Simulation summary

r2SCAN0 gives SrAu2O4 in I41/a an electronic permittivity of 5.05, a lowest optical vibration at Γ of 109 cm⁻¹ and a highest vibration at Γ, with the longitudinal shift of 737 cm⁻¹.
r2SCAN+D4 gives the (11-23) surface of Sb4S3 in R-3m a work function of 4.21 eV.
r2SCAN meta-GGA gives V5C2 in C2/m a density of 5.85 g/cm³, an energy above competing phases of 53 meV/atom, a cohesive energy of 5.93 eV/atom and a states at Fermi level of 0.52 per eV per atom.
r2SCAN+rVV10 predicts that a (100)-oriented chalcopyrite zinc germanium diphosphide surface in I-42d has a surface energy of 1.13 J/m2.